| Formula | Case | Functional | Remark | Result |
|---|---|---|---|---|
| C2H4 on an otherwise clean W(110) surface | coverage 0.88 per nm², intact | rev-vdW-DF2 | the same calculation in r2SCAN+rVV10 missed its lab check | Ead (negative values indicate attraction to the surface) -1.88 eV |
| Co(iPr-dad)2 adsorbed on Al/Co-terminated CoAl(110) | iPr-dad: 1,4-diisopropyl-1,4-diazabutadiene | RPBE//rev-vdW-DF2 | the same calculation in rev-vdW-DF2 missed its lab check | adsorption energy, with more negative values meaning stronger binding 1.26 eV; formation energy ΔEf with respect to solid cobalt and gaseous CH4, NH3 and H2 20.88 eV |
| Al(CH3CH(CH2)CH3)2I adsorbed on the Al-terminated Al3Ta(110) surface | - | optB88-vdW//rev-vdW-DF2 | the same calculation in rev-vdW-DF2 missed its lab check; some starts fell apart, so it may be short-lived | adsorption energy, with more negative values meaning stronger binding -1.72 eV; formation energy ΔEf with respect to solid aluminum and gaseous CH4, HI and H2 2.16 eV |
| atomic Cl adsorbed on Si0.5Ge0.5(100), with OH on each dimer's Si and H on its Ge, on alternate sides of the row | coverage 0.82 per nm² | HSE06-D3//r2SCAN+rVV10 | not checked against measurements; one random arrangement of the alloy; a bond of the surface opens | Ead (negative values indicate attraction to the surface) -2.31 eV; adsorption energy using one-half the total energy of free Cl2 as the zero -1.00 eV |
| SiCl3OC(CH3)(CHC(CH3)(O)) adsorbate on the Co/Si-terminated (100) surface of CoSi | - | RPBE//rev-vdW-DF2 | the same calculation in rev-vdW-DF2 missed its lab check; a lower, chelated state may have been missed | adsorption energy, with more negative values meaning stronger binding 0.00 eV; formation energy w.r.t. CH4(g), H2O(g), SiH4(g), HCl(g) and H2(g) 4.04 eV |
| SiMe3(NMe2) adsorbed on amorphous SiO2 with 4.1 F per nm² | coverage 0.69 per nm², intact | HSE06-D3//r2SCAN+rVV10 | not checked against measurements; one small patch, and a learned potential made the glass; the surface is metastable, as it has a lower form | Ead (negative values indicate attraction to the surface) -0.75 eV |
| SiF4 adsorbed on Ru/Si-terminated CsCl-type RuSi(110) | - | optB88-vdW//rev-vdW-DF2 | the same calculation in rev-vdW-DF2 missed its lab check | adsorption energy, with more negative values meaning stronger binding -0.28 eV; formation energy (gas-phase references: HF, SiH4, H2) -5.64 eV |
| surface-bound cyclohexa-1,3-diene on the (10-11) facet of Ru | chd: 1,3-cyclohexadiene | RPBE//rev-vdW-DF2 | the same calculation in rev-vdW-DF2 missed its lab check; some starts fell apart, so it may be short-lived | adsorption energy, with more negative values meaning stronger binding -0.89 eV; energy of formation from CH4(g) and H2(g) 6.37 eV |